DFT results

## Hf3Sc5As8 (R-3m, #166)
r2SCAN+rVV10 results
remark: doubtful: it includes the strain energy of another functional's geometry
heat of formation: -1.47 eV/atom

## Hf4Se (Pm-3m, #221)
SCAN+rVV10 results
heat of formation: 0.04 eV/atom

## LiTaTe2 (P63/mmc)
GGA-PBEsol results
heat of formation: -0.57 eV/atom

## Sn2GePb5 (Imm2, #44)
rMS-RPBEl results
remark: doubtful: it includes the strain energy of another functional's geometry
heat of formation: 0.19 eV/atom

## Lu2CaO4 (Fd-3m, #227)
AM05 results
heat of formation: -3.43 eV/atom

## PtEuGe3 (I4mm, #107)
GGA-PBEsol results
heat of formation: -0.72 eV/atom

## W2CdSrO8 (I-4, #82)
RPA@r2SCAN results
heat of formation: -2.36 eV/atom

## Fe3CrTi4 (P4/mmm, #123)
r²SCAN results
heat of formation: -0.11 eV/atom

## NaSbS2 (P4/mmm, #123)
r²SCAN results
heat of formation: -0.68 eV/atom

## NbCsS2 (P-6m2, #187)
r²SCAN results
heat of formation: -1.30 eV/atom

## Pd2Nb3TaSi4 (Cm, #8)
HSE results
heat of formation: -0.77 eV/atom

## Cu3Pd5 (P4/mmm, #123)
rev-vdW-DF2 results
remark: doubtful: it includes the strain energy of another functional's geometry
heat of formation: -0.07 eV/atom

## MoNb (Cmmm, #65)
GGA-PBEsol results
heat of formation: -0.09 eV/atom

## MoCaS4 (I41/a, #88)
rMS-RPBEl results
remark: doubtful: it includes the strain energy of another functional's geometry
heat of formation: -0.76 eV/atom

## Co3NiRu3 (R3m, #160)
GGA-PBEsol results
heat of formation: 0.18 eV/atom

## Li3PtNb2 (Pmm2, #25)
vdW-DF-cx results
remark: doubtful: it includes the strain energy of another functional's geometry
heat of formation: 0.19 eV/atom